compound; space group; case; theory; remark; result
Bi4In2S9; P-3c1; S-site vacancy (VS), site 6f at 0.28 0 0.25, in the growth that favours it most; r²SCAN+rVV10 with HSE06 band edges; further charges may be stable; E_form (EF at midgap) 0.42 eV
AgOF(11-1) slab; P-1; AgOF termination above AgOF; r2SCAN; -; surface formation energy 0.24 J/m^2
scheelite yttrium niobate; -; Y-site vacancy (VY); r²SCAN with HSE06 band edges; further charges may be stable; "ε(3-/2-) − Ev 1.30 eV; Ec − ε(3-/2-) 4.15 eV"
Cs2I4O11; P21/c; O self-interstitial (O_i); r²SCAN with HSE06 band edges; -; "number of unpaired electrons (q = +2) 2; number of unpaired electrons (q = +1) 1; number of unpaired electrons (q = 0) 0.00; number of unpaired electrons (q = -2) 0.00"
Ba7In2Se6F8; C2/m; neutral In-site vacancy (VIn), In-rich; r2SCAN; -; formation energy E_f 2.91 eV
GaSeBr; Pmn21; -; r²SCAN+rVV10; -; "center-to-center distance between adjacent layers in the bulk 7.79 angstrom; closest atomic contact between neighboring layers 3.81 angstrom"
ZnRhF5; C2/c; H interstitial defect (H_i); r²SCAN with HSE06 band edges; -; "zero-phonon line for hole capture in charge state 0 2.01 eV; structural relaxation energy after a defect of charge 0 captures a hole 0.77 eV; average phonon energy ⟨ħω⟩ for hole trapping at a defect of charge 0 53 meV; lower bound on the electron–phonon coupling strength (Huang–Rhys S) for hole capture at defect charge 0 14.5; classical NMP hole-capture barrier (initial charge state 0) 0.49 eV; vertical emission energy for radiative hole capture by the 0 state 1.24 eV"
Ti2NbBi; P4/mmm; (100) surface, ending in half a plane of NbBi over 2 Ti; r2SCAN; -; surface formation energy 1.65 J/m^2
ScZrMo4; F-43m; manganese dissolved at low concentration; r2SCAN; "it replaces Mo; with a chemical potential of 0.0 eV for the replaced atom"; enthalpy of dissolution of the solute from its elemental form 0.15 eV
alpha-AgGaO2; R-3m; Ga vacancy; HSE06; -; "zero-phonon transition energy for electron capture by the q = -2 defect 1.08 eV; relaxation energy for electron capture in charge state -2 0.68 eV; ⟨ħω⟩ (e⁻ capture, initial q = -2) 46 meV; lower bound to the Huang-Rhys S factor for electron capture at a centre in charge state -2 14.8; configuration-coordinate crossing-point barrier for electron capture by the -2 charge state 0.06 eV"
sapphire (alumina); -; Al-site vacancy complexed with a substitutional Y impurity at the Al site (VAl–YAl); HSE06; "Y_Al–v_Al(+2) can rearrange into a lower defect; the host may rearrange around Y_Al–v_Al(+2); Y_Al–v_Al can rearrange into a lower defect; v_Al(+2) can rearrange into a lower defect; the host may rearrange around v_Al(+2); v_Al can rearrange into a lower defect"; association energy ((Y_Al-V_Al)^•• from Y_Al^× + V_Al^••, isolated defects minus complex) 0.87 eV
BaPdS2; Cmcm; substitutional F impurity at the S site (FS); r²SCAN+rVV10 with HSE06 band edges; -; "zero-phonon line for hole capture in charge state 0 0.77 eV; structural relaxation energy after a defect of charge 0 captures a hole 0.56 eV; average phonon energy ⟨ħω⟩ for hole trapping at a defect of charge 0 8 meV; lower bound on the electron–phonon coupling strength (Huang–Rhys S) for hole capture at defect charge 0 69.9; classical NMP hole-capture barrier (initial charge state 0) 0.02 eV"